Calculations on a substitutional P impurity at the Bi site (PBi) in Cs<sub>2</sub>AuBi in Cmcm (1 in 8) with HSE06 yield a computed width of the largest electronic gap close to E<sub>F</sub> of 1.358 eV and a computed E<sub>gap</sub> (HOMO-LUMO) of 1.358 eV.